Computed values

1. AgCuIn₄(100) surface [No. 97], 13.7 Å slab: PBE workfunction 3.96 eV
2. SnSi2O6 [C2]: PBEsol a 9.201 angstrom, length of lattice vector b 4.869 angstrom, lattice parameter c 5.686 angstrom, ρ 3.532 g/cc, ⟨dNN⟩ 1.662 angstrom, lattice angle β of the conventional cell 90.72 degrees
3. CaF2-type CoSi₂(111) surface, 15.3 Å slab: WC workfunction 5.14 eV [expt.: CoSi2 (Fm-3m): work function 4.62 eV (polycrystal)]
4. NiAl₄ [No. 166], neutral Al vacancy defect (3-fold site), 35 atoms per supercell: PBE DOS near EF (about ±0.4 eV) 0.433 states/eV per atom
5. HfSi₂N₄ [No. 6]: GFN1-xTB (tight binding) V/N 12.6 A^3/atom
6. GeCr₂SiTe₆ [No. 146]: LDA maximum local spin moment 2.824 μ_B
7. LaCuOS(112̄0) surface [No. 187], 8.0 Å slab: PBE E_surf 0.17 J/m^2
8. In₂PN [No. 115]: MACE-MPA-0 (machine-learned potential) V/N 20.5 A^3/atom